* BeS [P4_2/mnm, #136], (001) biaxial strain, ε = +3%: HSE06+BSE refractive index at λ = 589 nm from the Bethe–Salpeter equation 2.401
* Ag2H6IrNa [Fm-3m, #225]: GW (G0W0 from HSE06) calculated energy band gap 4.63 eV
* Cl2HK3 [P-3m1, #164]: DFT-PBEsol lowest optical phonon frequency at Γ (imaginary shown as negative) 66.35 cm-1, direction-averaged optical dielectric constant 2.511, zero-frequency electronic refractive index (directional average) 1.585, linear birefringence (e-ray index minus o-ray index) -0.004
* Ca2MgO3 [P-3m1]: N12 elastic modulus C13 67.02 GPa, elastic modulus C33 261.2 GPa, elastic modulus C44 84.09 GPa, Hill-averaged Poisson ratio 0.244, longitudinal wave velocity of the polycrystalline aggregate 8.126 km s⁻¹, transverse sound velocity vt of the polycrystalline aggregate 4.730 km s⁻¹